We ran RPBE on three-coordinated Si defect (2 × Si, 1 × O neighbors) near the interface of Si(001) with SiO2 (1.2 Å into the Si from interface 1, total charge 0, reaction: Si• + HF → Si-F + H) (remark: one path at one site in one model; not checked against measurements) and found that its ΔE of reaction, isolated reactants to isolated products is 0.00 eV.